- rutile (titania), Pt_{Ti} defect, charge -2, atom: O with 2 Ti at 1.89 Å and 1 Pt at 2.05 Å, 2.1 Å from the defect: r²SCAN (remark: the ground state's spin is unsure) ground-state Bader charge of O -1.06 e, Bader charge difference Δq of O (defective minus pristine crystal) 0.11 e
- 4H-SiC in P63mc, Be on Si's site next to P on C's site, 4H polytype, charge 0, spin 1/2, on the hexagonal site of Si and the quasi-cubic site of C, about C1 symmetry, nucleus: C with 4 Si at 1.88 to 1.90 Å, 3.27 Å from the atom with the most spin: r²SCAN on HSE06 geometries (remark: in a test radical the isotropic part was over 25% off the all-electron value) ¹³C isotropic hyperfine parameter a_iso 8.20 MHz, b(¹³C) (where A∥ = a + 2b) 4.03 MHz
- SiH3Cl* → SiH3* + Cl* on tetragonal WSi2(112), Si-terminated, 9.6 CO nm⁻² precoverage, 1.24 nm² cell: optB88-vdW//rev-vdW-DF2 (remark: the same calculation in rev-vdW-DF2 missed its lab check on clean surfaces' barriers; the surface itself rearranges; the layer rearranges into a lower form than its reference; an adsorbed state may be short-lived; the layer has a lower arrangement that the search missed; counts from the reactant's rearranged layer; the top may be too high, as its layer is in a higher form than the reactant's; the search may have missed a lower arrangement of the layer; may include a further rebuilding of the surface; the layer is metastable) transition-state energy relative to the adsorbed reactant 1.49 eV
- Cl transfer to the surface (MoO2Cl2* → MoO2Cl* + Cl*) on the Si-terminated (112) slab of tetragonal MoSi2 with a preadsorbed H layer of 7.3 atoms nm⁻², 1.24 nm² cell: harmonic transition-state theory on optB88-vdW//rev-vdW-DF2 (remark: the same calculation in rev-vdW-DF2 missed its lab check on clean surfaces' barriers; the surface itself rearranges; the layer rearranges into a higher form than its reference, and a lower one may exist; may be too fast, as any rise to the separated fragments isn't counted) log10(reaction probability per collision from the gas) at 300 °C, site blocking by the layer ignored 0.0